Computed values

crystal & symmetry & case & lab value & method & remark & result \\
\hline
anti-CdI2-type CTa2 & - & - & - & PBE & - & electronic density of states near the Fermi level (within about 0.4 eV) 0.268 states/eV per atom \\
MoReS4 & No. 8 & sheet, 1 layer & - & PBE+D3(BJ) & - & enthalpy of formation -0.62 eV per atom \\
C2NbTa & No. 123 & - & - & LDA & - & volume 10.7 Å³/atom \\
Ga3AsSb2 & P3m1 & (11-20) surface, 4.2 Å film & - & PBEsol & - & surface formation energy 0.47 J/m2 \\
AsGaIn4P4 & No. 8 & - & - & PBE0 & - & calculated widest DOS gap near the Fermi level E_F 1.379 eV; calculated energy of the lowest unoccupied state relative to the highest occupied state 1.379 eV \\
2H-SiC & P63mc & - & a = 3.08, c = 5.05 Å (2H (wurtzite)), density 3.2 g/cm³ (2H wurtzite, single crystal, X-ray density, X-ray diffraction) & PBE & - & unit cell dimension a 3.092 Å; c 5.074 Å; density 3.170 g/cm³; average distance from each atom to its closest neighbor 1.893 Å; average distance from C to its 4 nearest neighbors 1.897 Å \\
ZrSiC2 & R3m & (11-20) surface, 9.9 Å film & - & PBEsol & - & CBM depth below vacuum 2.91 eV \\
4H-Ge & P63/mmc & neutral Ge vacancy (site 1 of 2), 32-atom cell, from the pure elements & - & PBEsol & - & formation energy E_f 2.12 eV \\
HfZr3Se7S & C2 & - & - & GFN1-xTB (tight binding) & - & hole effective mass m_h* harmonically averaged over directions 0.538 m0; Voigt–Reuss–Hill shear modulus 21.71 GPa; polycrystalline Young's modulus (Hill) 55.14 GPa; highest Gamma-point phonon wavenumber of the calculated cell 313.8 cm⁻¹; alloy formation enthalpy from the C222 parent compounds HfZr3S8 and HfZr3Se8 -8.661 meV per atom; ν_H 0.270 \\
C5GeSi6 & No. 25 & - & - & MACE-MPA-0 (machine-learned potential) & - & volume 11.8 Å³/atom \\
AsIn & No. 166 & Cd_In defect, under +0.8% of biaxial strain in the (111) plane, 1 in 16 & - & PBEsol & - & energy of substitution 0.39 eV \\
MoO6W & No. 6 & - & - & rVV10 & - & avg. interlayer spacing 7.089 Å \\
Br6Mg2Sn & No. 12 & - & - & PBE+D3(BJ) & - & volume 29.3 Å³/atom \\
AuBi2 & No. 225 & - & - & MACE-MPA-0 (machine-learned potential) & - & volume 29.3 Å³/atom \\
LiNaSe4Y2(010) & No. 12 & 8.1 Å film & - & HSE06@PBE & - & calculated band gap 3.06 eV \\
GaAl2N3 & Cmc21 & neutral Ga-on-N antisite (next to 1 Al and 3 Ga), 24-atom cell & - & PBEsol+D3 & doubtful: the moment doesn't fit the electron count, so bands are partly filled on this k-mesh & total magnetization of the cell 0.921 μB; highest spin moment of any atom 0.281 μB \\
PW & - & (100) film, about 9 Å thick, with Sb for the outermost P & - & r2SCAN & - & work function 4.84 eV \\
ZrSiO4 & - & (001) film, about 13 Å thick, with Se for the outermost O & - & r2SCAN+D3(BJ)-ATM & - & CBM depth below vacuum 4.29 eV \\
GeSb2SnTe5(010) & No. 8 & 6.2 Å film & - & HSE06 & - & calculated band gap 1.06 eV \\
AlScSe3 & No. 156 & - & - & rSCAN & - & CBM effective mass 0.59 m0 \\
O3PbS(010) & No. 11 & 8.0 Å film & - & r2SCAN & - & average distance from each atom to its closest neighbor 1.728 Å; height difference between the highest and lowest nuclei in the film 7.581 Å; smallest interatomic separation 1.507 Å \\
InN4ScY2 & No. 160 & C_N defect (next to 3 In and 3 Y), 25% C & - & r2SCAN+rVV10 & - & calculated energy of the lowest unoccupied state relative to the highest occupied state 0.000 eV \\
B33 HfNi(001) & - & 10.0 Å film & - & PBEsol & - & electronic density of states near the Fermi level (within about 0.2 eV) 0.778 states/eV per atom \\
K4P2Zn & No. 166 & Se_P defect, 1 in 8 & - & PBEsol & - & unit cell dimension a 5.604 Å; c 26.17 Å; mean separation between the doped site and its nearest neighbour (NN) 2.335 Å; per-atom volume change ΔV/V_0 1.775 % \\
MoW2 & No. 69 & - & - & PW91+SOC & - & calculated band gap 0.00 eV \\
Cd3S3SeZn & No. 38 & - & - & r2SCAN & - & K_0 61 GPa \\
GaS & P63mc & sheet, 3 layers & - & LDA & - & cleavage energy E_cl 0.14 J/m2 \\
MoSe2TaTe2 & No. 156 & neutral H_i defect, 24-atom cell, from the pure elements & - & r2SCAN+rVV10 & - & formation energy E_f -0.90 eV \\
Ta3CN2 & Amm2 & (010) surface, 9.1 Å film & - & PBEsol & - & calculated band gap 0.00 eV \\
Hg3S2Te(11-20) & No. 156 & 4.4 Å film & - & PBE+D3(BJ) & - & CBM depth below vacuum 4.07 eV \\
Al2Ga3InP6 & No. 25 & Zn_Al defect, 1 in 4 & - & LDA & - & calculated widest DOS gap near the Fermi level E_F 1.185 eV; calculated energy of the lowest unoccupied state relative to the highest occupied state 0.000 eV \\
cuprite Cu2O(111) & - & 12.1 Å film & Cu2O (cuprite, Pn-3m): electron affinity 3.1 eV (300 K, approximate) & PBEsol & - & CBM depth below vacuum 4.26 eV \\